Compound	Symmetry	Case	Functional	Remark	Result
PtAg₂(100) surface	#10	6.9 Å thick film	HISS	-	work function φ 4.81 eV
AlPSiS	-	neutral Si vacancy in a sheet, 48-atom cell	HSE12s	doubtful	electron affinity (EA) 5.63 eV
double perovskite Ba₂CdTeO₆	-	neutral vacant barium site, 30-atom simulation cell, with respect to the elemental phases	r2SCAN+D3(BJ)	-	formation energy 10.49 eV
Y₇CoI₁₂	#148	-	MACE-MPA-0 (machine-learned potential)	-	elastic constant C44 9.11 GPa; isotropic Poisson ratio (VRH) 0.210